First-principles data

ordered Sn0.4Si0.2Ge0.4(010) slab (C2/m), 7.6 Å thick layer / PBEsol / surface energy 0.62 J/m2
Cu4PdPt5(101) slab (P4/mmm), 10.8 Å thick layer / HSE06 (remark: doubtful: it includes the strain energy of another functional's geometry) / surface energy 1.79 J/m2
ordered PbS0.25Se0.5Te0.25(110) slab (P4/mmm), 15.4 Å thick layer / optPBE-vdW (remark: doubtful: it includes the strain energy of another functional's geometry) / surface energy 0.23 J/m2
HgCu2GeS2Se2(110) slab (Fmm2), 14.0 Å thick layer / r²SCAN+D3(BJ)-ATM / surface energy 0.73 J/m2
Sc2PdCu2 (I4/mmm), (110) surface, 11.6 Å film / r2SCAN / surface energy 1.37 J/m2
Ta2RuNiSi2 (R3m), (11-20) surface, 4.1 Å film / r²SCAN+rVV10 / surface energy 2.69 J/m2
Zn4Ba3Ge2(010) slab (C2/m), 8.8 Å thick layer / HSE06 (remark: doubtful: it includes the strain energy of another functional's geometry) / surface energy 0.69 J/m2
Rb2CrCl4 (dirubidium tetrachlorochromate) (I4/mmm), (100) facet, 5.0 Å thick layer / PBEsol / surface energy 0.19 J/m2
CuPdHf(100) slab (I4mm), 8.4 Å thick layer / r2SCAN / surface energy 2.37 J/m2
ordered Ba0.5Ca1.5Ge(110) slab (Pmc2_1), 13.0 Å thick layer / SevenNet-l3i5 (machine-learned potential) / surface energy 0.37 J/m2
Mo2WSi6(001) slab (Fmmm), 6.8 Å thick layer / PBEsol / surface energy 2.41 J/m2
Sc2AsSe(11-20) slab (R-3m), 7.6 Å thick layer / HSE06 (remark: doubtful: it includes the strain energy of another functional's geometry) / surface energy 1.20 J/m2